* HfAu4 [Fmmm, No. 69]: WC near-Fermi-level density of states (DOS, window half-width ≈ 0.4 eV) 0.410 states/eV per atom
* infinite-layer SrCuO2, Ge_Cu, sublattice concentration 1/8: vdW-DF3-opt1 near-Fermi-level density of states (DOS, window half-width ≈ 0.4 eV) 0.142 states/eV per atom